First-principles data

[r²SCAN+rVV10] one Ne atom on free-standing graphene with a trivacancy: ZPE correction (permeation TS minus free-gas reference) = 0.049 eV
[r²SCAN+rVV10] one CO₂ molecule on suspended single-layer hexagonal BN containing an 16-atom vacancy of four rings fused as in pyrene, with 10 edge atoms each passivated by a single H, faces of the relaxed defect differ, and one is labelled the upper face: ZPE correction (permeation TS minus free-gas reference) = 0.011 eV